Computed values

## AgGaTe2 (I-42d)
r2SCAN results
κ$_{L}$ along a at 300 K (BTE, r2SCAN): 1.74 W/(m·K)
r2SCAN lattice thermal conductivity κ$_{L}$ in the b direction at 300 K from the phonon Boltzmann equation: 1.74 W/(m·K)
κ$_{ph}$ ∥ c (300 K, BTE, r2SCAN): 1.73 W/(m·K)
Λ$_{50}$ at 300 K (phonon BTE, r2SCAN): 69.9 nm
average LTC at 300 K excluding isotope scattering, from r2SCAN Boltzmann transport calculations: 1.74 W/(m·K)
four-phonon scattering fraction for heat-carrying modes at 300 K from the Boltzmann transport equation with r2SCAN: 23.7 %
experimental value: thermal conductivity = 1 W/(m K) (chalcopyrite, 300 K)

## monoclinic BaSrLuBiO$_{6}$ (No. 7)
r2SCAN results
κ$_{L}$ along a at 300 K (BTE, r2SCAN): 2.56 W/(m·K)
r2SCAN lattice thermal conductivity κ$_{L}$ in the b direction at 300 K from the phonon Boltzmann equation: 2.51 W/(m·K)
κ$_{ph}$ ∥ c (300 K, BTE, r2SCAN): 2.44 W/(m·K)
Λ$_{50}$ at 300 K (phonon BTE, r2SCAN): 23.9 nm
average LTC at 300 K excluding isotope scattering, from r2SCAN Boltzmann transport calculations: 2.50 W/(m·K)
four-phonon scattering fraction for heat-carrying modes at 300 K from the Boltzmann transport equation with r2SCAN: 14.6 %

## tetragonal praseodymium orthovanadate (No. 141)
r2SCAN results
κ$_{L}$ along a at 300 K (BTE, r2SCAN): 8.35 W/(m·K)
r2SCAN lattice thermal conductivity κ$_{L}$ in the b direction at 300 K from the phonon Boltzmann equation: 8.35 W/(m·K)
κ$_{ph}$ ∥ c (300 K, BTE, r2SCAN): 11.17 W/(m·K)
Λ$_{50}$ at 300 K (phonon BTE, r2SCAN): 44.0 nm
average LTC at 300 K excluding isotope scattering, from r2SCAN Boltzmann transport calculations: 9.30 W/(m·K)
four-phonon scattering fraction for heat-carrying modes at 300 K from the Boltzmann transport equation with r2SCAN: 7.7 %

## chalcopyrite magnesium germanium phosphide
r2SCAN results
κ$_{L}$ along a at 300 K (BTE, r2SCAN): 22.58 W/(m·K)
r2SCAN lattice thermal conductivity κ$_{L}$ in the b direction at 300 K from the phonon Boltzmann equation: 22.58 W/(m·K)
κ$_{ph}$ ∥ c (300 K, BTE, r2SCAN): 25.82 W/(m·K)
Λ$_{50}$ at 300 K (phonon BTE, r2SCAN): 195.8 nm
average LTC at 300 K excluding isotope scattering, from r2SCAN Boltzmann transport calculations: 24.99 W/(m·K)
four-phonon scattering fraction for heat-carrying modes at 300 K from the Boltzmann transport equation with r2SCAN: 6.3 %